Relaxed structures from a DFT study of an As dangling bond (backed by two Ga and one As) near the interface of Al2O3 on As-terminated GaAs(001)

They can include metastable forms and reference structures, such as a clean host or a free molecule. Learned potentials proposed many of the starting structures, and made any amorphous part.

A reaction's end (Al56As56Ga48H5O78, charge +1), relaxed in r2SCAN:
243
Lattice="11.3358 0 0 0 11.3358 0 -0.0883 -0.3394 31.3893" pbc="T T T"
As 9.873 3.728 0.139
As 3.612 3.543 0.269
As 1.121 6.549 0.286
As 7.506 7.321 0.325
As 0.86 0.395 0.385
H 0.068 5.524 0.629
As 10.304 10.027 0.56
As 4.825 10.144 0.738
As 6.528 0.571 0.93
Ga 8.475 5.382 1.549
Ga 11.243 2.452 1.731
Ga 2.716 5.289 1.71
Ga 5.337 2.668 1.757
Ga 0.033 8.091 1.832
Ga 5.866 8.187 1.899
Ga 2.742 11.017 1.906
Ga 8.546 10.922 2.09
As 7.034 3.95 3.03
As 4.222 6.748 3.075
As 1.333 3.868 3.185
As 9.847 6.71 3.166
As 4.108 1.163 3.303
As 9.896 1.152 3.313
As 1.428 9.492 3.274
As 7.121 9.535 3.472
Ga 5.626 5.337 4.531
Ga 8.396 2.578 4.618
Ga 11.259 5.291 4.6
Ga 2.852 8.077 4.65
Ga 2.708 2.541 4.72
Ga -0.012 10.973 4.66
Ga 5.59 11.039 4.689
Ga 8.527 8.058 4.759
As 7.035 1.119 6.049
As 4.216 3.953 6.023
As 1.381 6.685 6.023
As 1.355 1.059 6.099
As 9.84 3.928 6.057
As 7.013 6.682 6.068
As 4.199 9.564 6.058
As 9.923 9.557 6.08
Ga 5.609 2.526 7.463
Ga 11.253 2.48 7.48
Ga 2.795 5.32 7.486
Ga 8.436 5.307 7.508
Ga 0.001 8.127 7.468
Ga 5.626 8.156 7.473
Ga 2.789 10.976 7.503
Ga 8.464 10.996 7.459
As 4.218 1.086 8.873
As 9.859 1.064 8.9
As 1.363 3.888 8.876
As 7.022 3.897 8.908
As 9.881 6.741 8.869
As 4.204 6.754 8.891
As 1.38 9.54 8.896
As 7.05 9.574 8.872
Ga 2.789 2.482 10.306
Ga 8.439 2.48 10.323
Ga 5.626 5.346 10.308
Ga 11.275 5.308 10.292
Ga 2.792 8.149 10.336
Ga 8.467 8.149 10.298
Ga 11.278 10.946 10.299
Ga 5.648 11.017 10.295
As 1.372 1.026 11.677
As 4.209 3.936 11.701
As 9.822 3.94 11.714
As 1.364 6.699 11.716
As 7.065 6.734 11.731
As 4.222 9.605 11.691
As 9.85 9.552 11.735
As 7.064 1.06 11.754
Ga 11.233 2.442 13.012
Ga 5.666 2.561 13.105
Ga 11.242 8.076 13.115
Ga 5.663 8.212 13.081
Ga 2.815 10.999 13.143
Ga 2.781 5.304 13.164
Ga 8.429 5.324 13.244
Ga 8.471 10.97 13.215
As 1.34 3.76 14.431
As 9.933 1.083 14.536
As 4.24 1.184 14.482
As 4.269 6.805 14.496
As 1.362 9.484 14.456
As 7.017 9.534 14.613
As 7.016 3.882 14.681
As 9.888 6.719 14.665
Ga 11.21 5.025 15.902
Ga 2.81 8.169 15.918
Ga 0.094 10.968 15.897
Ga 5.642 11.126 15.9
Ga 2.779 2.488 15.988
Ga 5.468 5.304 16.019
Ga 8.517 2.422 16.077
Ga 8.52 8.216 16.118
As 1.899 6.055 17.008
As 9.559 10.141 17.133
As 3.685 10.19 17.145
As 1.833 0.603 17.39
As 3.683 4.336 17.434
As 7.024 1.014 17.538
As 10.113 3.575 17.495
As 7.035 6.681 17.489
H 5.926 2.1 17.716
H 1.407 6.28 18.426
Al 8.689 5.205 18.568
Al 10.038 9.837 19.396
Al 4.241 10.253 19.487
O 9.735 6.11 19.662
Al 6.398 7.388 19.709
O 10.905 8.326 19.943
O 5.072 8.728 20.01
O 5.305 0.28 20.082
O 8.18 4.338 20.137
O 8.412 10.13 20.112
O 2.725 1.984 20.247
O 2.242 7.495 20.217
O 2.576 10.308 20.168
Al 7.266 0.123 20.261
Al 1.477 0.566 20.384
O 5.474 3.24 20.406
O 5.132 6.25 20.44
Al 1.195 9.071 20.378
O 0.059 10.65 20.402
O 8.253 1.598 20.548
Al 4.439 1.786 20.557
O 0.258 1.958 20.588
O 0.354 4.628 20.598
Al 1.546 5.911 20.75
Al 3.947 7.545 20.692
Al 7.241 3.064 20.794
O 2.841 4.682 20.787
O 7.748 7.741 20.777
Al 1.533 3.264 20.909
Al 9.886 4.753 20.893
Al 9.595 7.418 20.891
Al 4.59 4.691 21.112
Al 9.983 1.657 21.264
Al 7.877 9.237 21.84
O 9.696 3.267 22.049
O 9.741 6.052 22.142
O 9.61 8.898 22.138
O 7.2 10.916 22.102
O 1.069 9.054 22.156
O 1.771 0.61 22.265
O 4.397 1.689 22.331
O 3.773 7.707 22.43
Al 10.938 10.121 22.363
O 10.144 0.404 22.486
O 1.33 6.367 22.479
O 7.006 2.906 22.576
O 4.842 4.52 22.835
O 1.484 3.436 22.861
Al 3.4 0.382 23.004
Al 2.077 7.909 22.997
O 4.135 10.231 22.974
O 6.69 8.517 23.157
Al 4.947 8.798 23.253
Al 5.444 2.606 23.424
Al 8.568 3.059 23.394
Al 1.345 1.793 23.541
Al 7.508 0.222 23.73
Al 1.318 5.052 23.658
Al 9.536 5.934 23.858
O 8.634 1.548 24.218
O 11.206 10.329 24.175
O 6.011 0.934 24.355
O 8.501 4.507 24.352
Al 10.044 0.407 24.498
O 2.738 1.128 24.484
O 8.757 7.378 24.453
O 8.653 10.414 24.549
O -0.034 1.803 24.588
Al 4.601 5.053 24.564
O 11.102 5.36 24.61
O 2.757 5.596 24.566
O 2.063 8.469 24.662
Al 6.744 7.659 24.806
O 4.961 3.32 24.936
O 4.933 8.228 24.929
O 6.285 5.925 25.01
Al 9.12 8.886 25.32
Al 0.783 9.512 25.378
Al 7.504 4.887 25.813
Al 3.494 8.991 25.788
Al 5.615 0.358 25.984
O 4.25 10.588 25.956
Al 2.855 0.534 26.166
Al 2.724 6.031 26.347
O 7.578 8.507 26.258
O 10.731 8.745 26.278
Al -0.009 1.978 26.356
Al 10.826 5.119 26.417
O 1.903 10.343 26.388
O 10.304 0.524 26.496
O 4.137 5.031 26.478
O 9 5.596 26.611
Al 4.73 3.382 26.706
O 4.465 1.514 26.831
O 1.706 1.86 26.818
O 6.99 0.053 26.925
O 1.122 5.623 26.945
O 10.639 3.47 26.951
O 6.565 3.833 26.951
O 3.166 7.674 26.955
Al 7.721 8.388 27.983
Al 11.122 8.688 28.089
Al 10.328 0.322 28.262
O 3.752 3.144 28.421
Al 8.838 5.63 28.388
O 7.437 6.721 28.504
Al 6.942 0.121 28.638
Al 1.749 2.363 28.556
O 9.415 8.604 28.612
Al 4.449 1.387 28.733
O 11.186 1.781 28.744
Al 6.819 3.559 28.713
O 10.547 5.495 28.7
O 1.038 7.618 28.678
Al 2.961 7.704 28.745
O 0.192 10.346 28.661
O 8.507 3.976 28.895
Al 1.044 5.741 28.882
O 5.143 -0.248 28.995
O 6.243 1.923 28.994
Al 10.567 3.545 28.951
O 8.805 0.027 29.121
O 2.664 0.886 29.072
O 1.072 3.896 29.12
O 2.905 5.898 29.082
O 7.12 9.527 29.218
O 4.846 7.785 29.283
O 5.67 4.847 29.388
O 2.938 9.423 29.372
Al 1.75 10.743 29.544
Al 3.906 4.487 29.622
Al 6.103 6.559 29.735
Al 4.751 9.54 29.733
Al 8.81 9.731 29.943
H 6.82 0.388 30.86
H 8.702 2.325 31.385

A reaction's end (Al56As56Ga48H5O78, charge +1), relaxed in r2SCAN:
243
Lattice="11.3358 0 0 0 11.3358 0 -0.0883 -0.3394 31.3893" pbc="T T T"
As 10.202 4.101 0.245
As 3.675 3.529 0.288
As 1.122 6.512 0.324
As 7.509 7.343 0.324
As 0.862 0.391 0.399
As 6.636 0.532 0.508
As 10.291 10.048 0.6
H 0.032 5.289 0.662
As 4.856 10.166 0.721
Ga 5.487 2.486 1.636
Ga 8.476 5.454 1.602
Ga 11.309 2.46 1.732
Ga 2.77 5.25 1.729
Ga 0.006 8.107 1.826
Ga 5.868 8.232 1.887
Ga 2.788 11.013 1.891
Ga 8.429 11.046 2.009
As 7.051 3.921 2.985
As 4.241 6.771 3.071
As 1.371 3.873 3.225
As 9.857 6.742 3.215
As 4.158 1.168 3.269
As 9.887 1.178 3.271
As 1.454 9.491 3.257
As 7.142 9.574 3.447
Ga 5.659 5.329 4.489
Ga 8.425 2.61 4.598
Ga 11.282 5.304 4.614
Ga 2.871 8.089 4.647
Ga -0.004 10.999 4.609
Ga 2.776 2.535 4.707
Ga 5.609 11.05 4.66
Ga 8.528 8.118 4.762
As 7.059 1.136 6.027
As 4.255 3.968 6.014
As 1.406 6.703 6.027
As 7.029 6.694 6.044
As 1.38 1.065 6.068
As 9.86 3.939 6.061
As 4.221 9.581 6.05
As 9.949 9.595 6.073
Ga 8.482 11.025 7.445
Ga 5.641 2.537 7.45
Ga 11.281 2.486 7.461
Ga 2.825 5.33 7.475
Ga 8.451 5.327 7.495
Ga 0.019 8.152 7.457
Ga 5.643 8.163 7.455
Ga 2.802 10.987 7.485
As 4.238 1.098 8.855
As 9.884 1.08 8.892
As 1.388 3.896 8.862
As 7.045 3.912 8.9
As 4.225 6.766 8.884
As 9.899 6.76 8.857
As 1.401 9.556 8.891
As 7.069 9.588 8.853
Ga 2.811 2.493 10.294
Ga 8.462 2.494 10.313
Ga 11.295 5.321 10.276
Ga 5.645 5.358 10.3
Ga 2.81 8.162 10.325
Ga 8.482 8.166 10.283
Ga 5.665 11.027 10.277
Ga 11.296 10.959 10.29
As 1.393 1.038 11.668
As 7.083 1.071 11.74
As 4.228 3.945 11.692
As 9.843 3.953 11.706
As 1.382 6.71 11.705
As 7.085 6.749 11.719
As 4.242 9.617 11.68
As 9.866 9.565 11.726
Ga 11.253 2.451 13.004
Ga 5.685 2.57 13.095
Ga 11.255 8.087 13.105
Ga 5.681 8.224 13.071
Ga 2.833 11.009 13.134
Ga 2.798 5.314 13.155
Ga 8.445 5.338 13.234
Ga 8.486 10.981 13.206
As 1.355 3.771 14.424
As 1.379 9.494 14.445
As 9.947 1.092 14.531
As 4.258 1.193 14.472
As 4.287 6.817 14.485
As 7.031 9.545 14.607
As 7.032 3.895 14.669
As 9.903 6.732 14.659
Ga 11.223 5.038 15.897
Ga 2.827 8.181 15.91
Ga 0.112 10.979 15.893
Ga 5.657 11.14 15.896
Ga 2.795 2.498 15.979
Ga 5.482 5.316 16.012
Ga 8.528 2.435 16.07
Ga 8.527 8.226 16.116
As 1.913 6.069 16.996
As 9.583 10.141 17.135
As 3.701 10.202 17.143
As 1.849 0.616 17.383
As 3.696 4.347 17.426
As 7.034 1.031 17.532
As 10.125 3.587 17.488
As 7.043 6.689 17.493
H 5.935 2.116 17.699
H 1.43 6.303 18.413
Al 8.693 5.205 18.574
Al 10.034 9.843 19.41
Al 4.239 10.255 19.494
O 9.732 6.11 19.673
Al 6.391 7.389 19.717
O 10.896 8.329 19.952
O 5.064 8.727 20.014
O 5.309 0.28 20.09
O 8.182 4.33 20.138
O 8.405 10.13 20.117
O 2.235 7.494 20.226
O 2.572 10.31 20.171
Al 7.263 0.12 20.291
O 2.725 1.98 20.266
Al 1.477 0.564 20.412
O 5.472 3.239 20.416
O 5.126 6.25 20.447
Al 1.188 9.071 20.388
O 0.058 10.652 20.409
O 8.252 1.594 20.56
Al 4.441 1.784 20.576
O 0.256 1.956 20.604
O 0.351 4.627 20.607
Al 3.94 7.546 20.703
Al 7.239 3.062 20.805
O 2.837 4.68 20.797
Al 1.542 5.91 20.765
O 7.74 7.741 20.787
Al 1.53 3.264 20.925
Al 9.883 4.752 20.905
Al 9.588 7.418 20.901
Al 4.588 4.69 21.124
Al 9.982 1.653 21.281
Al 7.867 9.23 21.86
O 9.693 3.265 22.058
O 9.601 8.896 22.148
O 7.198 10.913 22.121
O 9.732 6.053 22.152
O 1.064 9.054 22.167
O 1.77 0.609 22.285
O 4.404 1.683 22.35
O 3.764 7.708 22.44
Al 10.93 10.114 22.386
O 10.144 0.397 22.5
O 1.32 6.368 22.489
O 7.005 2.899 22.586
O 4.84 4.519 22.844
O 1.476 3.438 22.875
Al 3.4 0.383 23.027
Al 2.069 7.909 23.014
O 4.128 10.231 22.977
O 6.679 8.516 23.171
Al 4.935 8.798 23.271
Al 5.45 2.595 23.449
Al 8.566 3.057 23.406
Al 1.342 1.795 23.561
Al 1.308 5.055 23.672
Al 7.503 0.22 23.753
Al 9.525 5.938 23.87
O 8.633 1.546 24.229
O 11.191 10.313 24.198
O 6.015 0.932 24.393
O 8.489 4.51 24.354
Al 10.038 0.402 24.524
O 2.739 1.139 24.5
O 8.754 7.386 24.464
O -0.038 1.794 24.603
Al 4.601 5.055 24.571
O 11.093 5.371 24.621
O 2.758 5.599 24.565
O 8.644 10.413 24.571
O 2.05 8.462 24.678
Al 6.733 7.666 24.825
O 4.92 8.234 24.946
O 4.976 3.328 24.953
O 6.277 5.932 25.014
Al 9.114 8.886 25.344
Al 0.772 9.503 25.406
Al 7.49 4.887 25.816
Al 3.481 9.01 25.811
Al 5.629 0.365 26.04
O 4.259 10.598 25.97
Al 2.861 0.541 26.181
Al 2.727 6.045 26.34
O 7.569 8.511 26.272
O 10.72 8.743 26.312
Al -0.02 1.974 26.373
Al 10.816 5.14 26.433
O 1.916 10.339 26.387
O 10.293 0.52 26.512
O 4.133 5.038 26.484
O 8.978 5.595 26.61
Al 4.728 3.391 26.725
O 4.452 1.529 26.846
O 1.692 1.855 26.832
O 10.63 3.48 26.94
O 1.129 5.632 26.937
O 6.983 0.081 27.015
O 6.567 3.844 26.974
O 3.153 7.68 26.968
Al 7.709 8.403 28
Al 11.095 8.695 28.134
Al 10.3 0.32 28.286
O 3.717 3.158 28.431
Al 8.822 5.637 28.386
O 7.426 6.725 28.507
Al 1.756 2.382 28.561
O 10.544 5.516 28.642
Al 6.906 0.136 28.748
Al 6.821 3.564 28.736
O 1.021 7.616 28.705
O 9.389 8.621 28.654
O 0.188 10.358 28.669
Al 4.429 1.397 28.755
O 11.142 1.8 28.756
Al 2.955 7.707 28.76
Al 10.556 3.561 28.908
O 8.525 3.976 28.926
Al 1.043 5.745 28.855
O 5.094 -0.244 28.987
O 6.201 1.951 29.018
O 2.643 0.9 29.089
O 1.053 3.91 29.101
O 2.889 5.902 29.113
O 8.791 0.016 29.153
O 7.068 9.508 29.233
O 4.828 7.776 29.283
O 5.666 4.853 29.396
O 2.923 9.423 29.372
Al 3.901 4.489 29.644
Al 1.744 10.748 29.551
Al 6.093 6.568 29.738
Al 4.748 9.537 29.736
Al 8.739 9.743 30.008
H 7.962 1.804 31.03
H 8.468 2.361 31.142

A reaction's end (Al56As56Ga48H5O78, charge +1), relaxed in r2SCAN:
243
Lattice="11.3358 0 0 0 11.3358 0 -0.0883 -0.3394 31.3893" pbc="T T T"
As 9.599 3.46 0.06
As 3.643 3.504 0.264
As 1.14 6.532 0.284
As 7.592 7.393 0.262
As 0.87 0.408 0.398
H 0.072 5.483 0.532
As 10.354 10.01 0.584
As 4.857 10.167 0.757
As 6.594 0.584 0.924
Ga 8.621 5.322 1.408
Ga 11.154 2.524 1.645
Ga 2.718 5.27 1.705
Ga 5.396 2.712 1.778
Ga 0.076 8.075 1.841
Ga 5.926 8.196 1.876
Ga 2.762 11.039 1.908
Ga 8.604 10.932 2.112
As 7.1 4.002 3.002
As 4.268 6.741 3.038
As 9.867 6.694 3.136
As 1.327 3.849 3.157
As 4.154 1.176 3.287
As 9.954 1.164 3.316
As 1.469 9.495 3.272
As 7.159 9.538 3.467
Ga 5.668 5.337 4.514
Ga 8.428 2.585 4.593
Ga 11.291 5.295 4.578
Ga 2.901 8.075 4.628
Ga 2.732 2.551 4.696
Ga 8.563 8.045 4.74
Ga 0.024 10.975 4.66
Ga 5.624 11.043 4.685
As 7.067 1.131 6.036
As 9.871 3.932 6.043
As 4.241 3.961 6.005
As 1.416 6.689 6.004
As 1.396 1.062 6.091
As 7.043 6.685 6.061
As 4.234 9.564 6.05
As 9.951 9.552 6.069
Ga 5.632 2.531 7.447
Ga 8.493 10.998 7.444
Ga 11.284 2.483 7.465
Ga 2.823 5.324 7.473
Ga 8.467 5.307 7.497
Ga 0.033 8.127 7.455
Ga 5.659 8.158 7.466
Ga 2.821 10.977 7.496
As 4.247 1.09 8.867
As 9.888 1.066 8.889
As 1.39 3.892 8.868
As 7.047 3.899 8.898
As 9.91 6.742 8.861
As 4.231 6.757 8.883
As 1.407 9.542 8.889
As 7.079 9.579 8.866
Ga 2.814 2.484 10.298
Ga 8.464 2.481 10.311
Ga 5.65 5.347 10.301
Ga 11.3 5.309 10.285
Ga 2.817 8.15 10.328
Ga 8.494 8.151 10.289
Ga 11.303 10.948 10.291
Ga 5.674 11.019 10.289
As 1.395 1.029 11.674
As 4.232 3.937 11.698
As 9.844 3.941 11.708
As 1.386 6.701 11.712
As 7.089 6.736 11.726
As 4.245 9.607 11.687
As 9.872 9.555 11.732
As 7.089 1.064 11.75
Ga 11.253 2.443 13.009
Ga 5.688 2.561 13.102
Ga 11.262 8.078 13.111
Ga 5.683 8.213 13.076
Ga 2.836 11 13.139
Ga 2.8 5.304 13.159
Ga 8.45 5.324 13.24
Ga 8.491 10.973 13.211
As 1.356 3.763 14.432
As 9.95 1.087 14.538
As 4.26 1.185 14.482
As 4.286 6.806 14.494
As 1.379 9.488 14.455
As 7.034 9.537 14.613
As 7.034 3.883 14.681
As 9.906 6.721 14.665
Ga 11.226 5.027 15.905
Ga 2.824 8.168 15.915
Ga 0.109 10.971 15.897
Ga 5.655 11.124 15.905
Ga 2.795 2.489 15.986
Ga 5.482 5.303 16.017
Ga 8.535 2.426 16.081
Ga 8.534 8.218 16.116
As 1.917 6.053 17.013
As 9.573 10.143 17.135
As 3.692 10.192 17.147
As 1.845 0.608 17.393
As 3.7 4.334 17.437
As 7.036 1.015 17.547
As 10.124 3.583 17.504
As 7.041 6.685 17.492
H 5.938 2.1 17.729
H 1.427 6.275 18.433
Al 8.693 5.21 18.575
Al 10.036 9.843 19.4
Al 4.234 10.263 19.488
O 9.735 6.114 19.675
Al 6.393 7.394 19.708
O 10.898 8.333 19.957
O 5.068 8.738 20.016
O 5.294 0.291 20.087
O 8.179 4.343 20.147
O 8.411 10.142 20.118
Al 7.261 0.138 20.245
O 2.236 7.502 20.229
O 2.573 10.315 20.184
O 2.717 1.989 20.268
Al 1.472 0.571 20.406
O 5.469 3.25 20.424
O 5.127 6.259 20.45
Al 1.19 9.077 20.388
O 0.054 10.656 20.417
O 8.248 1.608 20.566
Al 4.434 1.796 20.568
O 0.251 1.962 20.612
O 0.35 4.63 20.615
Al 3.943 7.556 20.697
Al 7.237 3.075 20.809
O 2.836 4.686 20.805
Al 1.541 5.916 20.757
O 7.743 7.75 20.776
Al 1.526 3.269 20.929
Al 9.882 4.758 20.905
Al 9.587 7.422 20.901
Al 4.586 4.702 21.126
Al 9.975 1.665 21.283
Al 7.866 9.251 21.831
O 9.689 3.276 22.069
O 9.595 8.904 22.147
O 7.181 10.926 22.098
O 9.732 6.055 22.156
O 1.061 9.061 22.168
O 1.765 0.616 22.293
O 4.395 1.702 22.345
O 3.768 7.724 22.434
Al 10.924 10.122 22.367
O 10.138 0.408 22.502
O 1.325 6.372 22.487
O 6.998 2.926 22.593
O 1.477 3.44 22.883
O 4.838 4.532 22.854
Al 3.398 0.401 23.024
Al 2.071 7.914 23.002
O 4.12 10.244 23.036
O 6.681 8.522 23.15
Al 4.941 8.809 23.262
Al 5.427 2.642 23.434
Al 8.558 3.074 23.414
Al 1.337 1.801 23.57
Al 7.489 0.241 23.72
Al 1.313 5.059 23.671
Al 9.536 5.931 23.873
O 8.621 1.557 24.224
O 11.159 10.299 24.19
O 6.001 0.952 24.373
O 8.497 4.512 24.389
O 8.755 7.383 24.445
Al 10.024 0.408 24.507
O 2.744 1.148 24.509
O 8.623 10.431 24.547
O -0.041 1.781 24.616
Al 4.591 5.073 24.587
O 11.1 5.356 24.621
O 2.748 5.608 24.581
O 2.058 8.468 24.667
Al 6.749 7.667 24.793
O 4.935 8.246 24.94
O 4.933 3.331 24.957
O 6.291 5.937 25.034
Al 9.137 8.903 25.281
Al 0.773 9.502 25.38
Al 3.49 9.011 25.794
Al 7.51 4.907 25.855
Al 5.612 0.398 26.005
O 4.258 10.609 26.021
Al 2.834 0.537 26.184
O 7.588 8.54 26.227
O 10.723 8.74 26.283
Al -0.044 1.968 26.39
Al 10.826 5.092 26.431
Al 2.705 6.05 26.365
O 1.9 10.343 26.371
O 10.273 0.509 26.522
O 4.132 5.067 26.488
O 9.021 5.629 26.635
Al 4.69 3.412 26.725
O 1.687 1.851 26.835
O 4.491 1.54 26.889
O 6.991 0.16 26.967
O 10.619 3.46 26.974
O 6.524 3.844 26.988
O 1.11 5.619 26.966
O 3.151 7.696 26.96
Al 7.758 8.298 27.921
Al 11.118 8.661 28.087
Al 10.304 0.288 28.29
O 3.747 3.176 28.425
Al 8.873 5.684 28.422
O 7.377 6.676 28.444
Al 7.013 -0.182 28.622
Al 1.675 2.342 28.575
O 9.424 8.45 28.625
Al 6.772 3.781 28.746
O 1.04 7.619 28.686
O 0.171 10.318 28.66
Al 4.373 1.408 28.76
O 11.172 1.754 28.76
O 10.558 5.488 28.77
Al 2.94 7.723 28.751
O 8.452 4.068 28.91
Al 1.038 5.739 28.915
O 5.213 -0.181 29.063
O 8.803 -0.154 29.133
O 2.639 0.881 29.072
Al 10.549 3.546 29.126
O 2.89 5.913 29.071
O 1.073 3.884 29.167
O 7.114 9.399 29.151
O 6.144 2.159 29.266
O 4.796 7.839 29.303
O 5.598 4.962 29.43
O 2.911 9.465 29.356
Al 3.856 4.512 29.647
Al 1.697 10.748 29.576
Al 6.082 6.658 29.743
Al 4.68 9.586 29.771
Al 8.809 9.519 30.018
H 6.264 2.044 30.23
H 6.972 0.274 30.856

A reaction's end (Al56As56Ga48H5O78, charge +1), relaxed in r2SCAN:
243
Lattice="11.3358 0 0 0 11.3358 0 -0.0883 -0.3394 31.3893" pbc="T T T"
As 10.17 4.04 0.243
As 3.692 3.526 0.288
As 1.144 6.529 0.318
As 7.508 7.319 0.326
As 0.865 0.382 0.399
As 6.664 0.562 0.482
H 11.332 5.243 0.485
As 10.292 10.041 0.6
As 4.885 10.184 0.719
Ga 8.495 5.434 1.614
Ga 5.489 2.47 1.667
Ga 11.303 2.452 1.73
Ga 2.763 5.254 1.709
Ga 0.02 8.097 1.816
Ga 5.875 8.231 1.881
Ga 2.799 11.004 1.885
Ga 8.428 11.051 2.001
As 7.051 3.918 3.007
As 4.242 6.766 3.067
As 1.373 3.87 3.218
As 9.87 6.738 3.217
As 4.156 1.155 3.283
As 9.888 1.168 3.277
As 1.459 9.488 3.255
As 7.149 9.573 3.443
Ga 5.656 5.332 4.493
Ga 8.429 2.604 4.603
Ga 11.29 5.299 4.613
Ga 2.873 8.082 4.642
Ga 0.003 10.991 4.608
Ga 2.776 2.539 4.706
Ga 5.617 11.04 4.664
Ga 8.537 8.116 4.756
As 7.063 1.13 6.032
As 4.257 3.966 6.018
As 1.411 6.699 6.029
As 7.034 6.695 6.043
As 1.383 1.064 6.067
As 9.866 3.935 6.062
As 4.223 9.574 6.051
As 9.953 9.592 6.074
Ga 5.643 2.534 7.449
Ga 8.486 11.02 7.447
Ga 11.284 2.483 7.461
Ga 2.827 5.327 7.477
Ga 8.455 5.326 7.492
Ga 0.023 8.147 7.455
Ga 5.647 8.16 7.454
Ga 2.805 10.985 7.482
As 4.242 1.093 8.855
As 9.888 1.076 8.893
As 1.391 3.892 8.864
As 7.05 3.909 8.898
As 4.231 6.762 8.883
As 9.902 6.756 8.857
As 1.403 9.554 8.889
As 7.073 9.584 8.854
Ga 2.814 2.489 10.293
Ga 8.465 2.491 10.31
Ga 11.297 5.317 10.275
Ga 5.649 5.354 10.298
Ga 2.814 8.161 10.322
Ga 8.485 8.162 10.281
Ga 5.668 11.025 10.276
Ga 11.3 10.957 10.288
As 1.398 1.033 11.666
As 7.087 1.067 11.738
As 4.234 3.94 11.69
As 9.847 3.948 11.705
As 1.387 6.707 11.702
As 7.089 6.743 11.718
As 4.246 9.612 11.678
As 9.87 9.562 11.723
Ga 11.258 2.448 13.001
Ga 5.689 2.566 13.094
Ga 11.257 8.086 13.101
Ga 5.684 8.218 13.067
Ga 2.838 11.006 13.131
Ga 2.802 5.312 13.152
Ga 8.447 5.333 13.232
Ga 8.489 10.978 13.202
As 1.358 3.768 14.421
As 1.384 9.489 14.441
As 9.949 1.09 14.528
As 4.261 1.19 14.469
As 4.29 6.813 14.483
As 7.032 9.544 14.603
As 7.035 3.892 14.668
As 9.906 6.728 14.654
Ga 11.226 5.036 15.895
Ga 2.832 8.179 15.908
Ga 0.123 10.985 15.883
Ga 5.659 11.138 15.894
Ga 2.799 2.497 15.976
Ga 5.484 5.312 16.011
Ga 8.533 2.434 16.067
Ga 8.52 8.217 16.108
As 1.916 6.067 16.993
As 9.613 10.108 17.128
As 3.704 10.201 17.142
As 1.854 0.615 17.379
As 3.697 4.345 17.424
As 7.045 1.021 17.527
As 10.128 3.585 17.486
As 7.043 6.685 17.493
H 5.953 2.108 17.697
H 1.432 6.305 18.409
Al 8.694 5.201 18.574
Al 10.033 9.842 19.415
Al 4.239 10.254 19.495
O 9.731 6.107 19.673
Al 6.388 7.387 19.718
O 10.894 8.326 19.951
O 5.061 8.724 20.012
O 5.311 0.28 20.088
O 8.182 4.326 20.135
O 8.403 10.129 20.112
O 2.232 7.49 20.223
O 2.57 10.308 20.168
Al 7.262 0.116 20.298
O 2.724 1.977 20.265
Al 1.475 0.562 20.416
O 5.471 3.238 20.416
O 5.124 6.248 20.445
Al 1.187 9.069 20.387
O 0.058 10.65 20.405
O 8.249 1.592 20.559
Al 4.44 1.783 20.578
O 0.255 1.954 20.603
O 0.349 4.624 20.607
Al 3.938 7.544 20.704
Al 7.238 3.061 20.807
O 2.836 4.677 20.795
Al 1.541 5.907 20.767
O 7.738 7.739 20.786
Al 1.529 3.262 20.927
Al 9.882 4.75 20.907
Al 9.587 7.415 20.901
Al 4.586 4.689 21.127
Al 9.98 1.651 21.282
Al 7.864 9.223 21.866
O 9.689 3.263 22.058
O 9.6 8.894 22.145
O 7.199 10.909 22.121
O 9.728 6.051 22.152
O 1.062 9.052 22.165
O 1.769 0.607 22.284
O 4.403 1.682 22.35
O 3.76 7.706 22.44
Al 10.929 10.111 22.389
O 10.142 0.394 22.497
O 1.318 6.365 22.489
O 7.003 2.897 22.587
O 4.837 4.518 22.846
O 1.474 3.435 22.874
Al 3.4 0.38 23.026
Al 2.066 7.906 23.015
O 4.133 10.23 22.959
O 6.675 8.512 23.171
Al 4.932 8.796 23.271
Al 8.564 3.054 23.409
Al 5.45 2.59 23.452
Al 1.339 1.792 23.563
Al 1.307 5.052 23.673
Al 7.502 0.216 23.755
Al 9.52 5.936 23.87
O 8.632 1.542 24.227
O 11.192 10.314 24.197
O 6.013 0.927 24.394
O 8.486 4.508 24.355
Al 10.037 0.399 24.528
O 2.737 1.135 24.497
O 8.75 7.386 24.46
O -0.041 1.792 24.604
Al 4.599 5.052 24.574
O 11.09 5.369 24.616
O 2.754 5.598 24.567
O 8.643 10.408 24.569
O 2.048 8.463 24.677
Al 6.729 7.663 24.827
O 4.916 8.231 24.945
O 4.978 3.325 24.953
O 6.275 5.929 25.016
Al 9.11 8.882 25.347
Al 0.77 9.503 25.408
Al 7.488 4.884 25.821
Al 3.478 9.006 25.813
Al 5.627 0.359 26.042
O 4.255 10.595 25.961
Al 2.859 0.541 26.179
Al 2.723 6.04 26.346
O 7.566 8.507 26.273
O 10.716 8.742 26.31
Al -0.025 1.971 26.378
Al 10.812 5.137 26.426
O 1.913 10.338 26.389
O 10.288 0.514 26.506
O 4.129 5.033 26.482
O 8.979 5.602 26.605
Al 4.731 3.387 26.727
O 4.445 1.524 26.84
O 1.691 1.856 26.825
O 10.624 3.48 26.934
O 1.121 5.629 26.936
O 6.98 0.067 27.016
O 6.565 3.842 26.977
O 3.149 7.678 26.97
Al 7.705 8.408 28.003
Al 11.09 8.694 28.133
Al 10.295 0.317 28.28
O 3.702 3.153 28.426
Al 8.82 5.638 28.381
O 7.426 6.728 28.508
Al 1.751 2.384 28.554
Al 4.418 1.391 28.747
O 11.142 1.796 28.734
Al 6.817 3.562 28.749
O 10.537 5.515 28.656
O 1.014 7.615 28.7
O 9.385 8.63 28.652
O 0.183 10.357 28.667
Al 6.898 0.141 28.752
Al 2.946 7.706 28.763
Al 10.541 3.554 28.909
O 8.529 3.969 28.896
Al 1.033 5.742 28.856
O 5.083 -0.25 28.98
O 6.184 1.945 28.989
O 2.634 0.898 29.084
O 1.042 3.906 29.106
O 2.88 5.898 29.102
O 8.789 0.029 29.157
O 7.068 9.512 29.238
O 4.821 7.778 29.286
O 5.645 4.867 29.362
O 2.915 9.421 29.379
Al 1.737 10.747 29.55
Al 3.892 4.488 29.634
Al 6.087 6.568 29.733
Al 4.739 9.538 29.738
Al 8.74 9.755 30.007
H 7.43 3.34 31.043
H 6.684 3.377 31.121
